{"compound": "Cl1 Se1 Zr1", "space_group": "Pmmn, orthorhombic", "method": "r2SCAN+rVV10", "unscreened Drude plasma energy [eV]": 3.89, "smallest principal Drude plasma energy ħω_p [eV]": 0.86, "energy of the lowest-lying plasmon [eV]": 2.17, "width Δ(ħω) of the transparency band above the plasmon [eV]": 0.14, "opaque-surface solar absorptance α_sol [%]": 59, "daylight transmission at 10 nm thickness [%]": 78}